First-principles data

| formula | space group | case | method | remark | result |
|---|---|---|---|---|---|
| LaRh2Zn5 | Immm | In substituting for Zn (9-fold site), 1 in 20 | MS0 | - | density of states within about 0.4 eV of the Fermi energy 0.459 states/eV per atom |
| rhombohedral Fe3Co2Ga3 | #160 | point defect Co_Ga^{0} (site 3 of 3), cell size N_atoms = 48 | r²SCAN | - | maximum site-projected spin moment 2.929 Bohr magnetons |
| orthorhombic Sc5Te2 | #63 | point defect v_Sc^{0} (site 2 of 5), cell size N_atoms = 28 | PBEsol | doubtful: it relaxed to a cell whose proportions differ from the given one's by over 8% | density of states within about 0.4 eV of the Fermi energy 0.987 states/eV per atom |
| monoclinic Ge8Si5C3 | #8 | - | r²SCAN | - | length of lattice vector a 6.355 angstrom; cell parameter along the b axis 3.669 angstrom; cell length c 24.32 angstrom |